{"compound": "low-density amorphous InGaZnO4 (5.53 g/cm³)", "system": "O atom (neighbours Ga at 1.90 Å (which has 4 O), Ga at 1.94 Å (5 O), Zn at 1.99 Å (4 O), In at 2.24 Å (6 O)), quenched structure 1, no defects, broadening of 1 eV, energy axis shifted so the ZnO peak matches experiment", "method": "r2SCAN with half a core hole", "remark": "not checked against measurements; a learned potential made the glass", "peak cross-section of the O K-edge absorption (1st of 2 peaks) [Mb]": 0.68, "peak cross-section of the O K-edge absorption (2nd of 2 peaks) [Mb]": 1.24}